- wurtzite AlN with Be on 8.33% of the cation sites and O on 8.33% of the anion sites, stress-free, one quasi-random Al44Be4N44O4 cell: r²SCAN+rVV10 (remark: the same calculation in HSE06 missed its lab check) calculated energy gap (counting any defect levels) 4.80 eV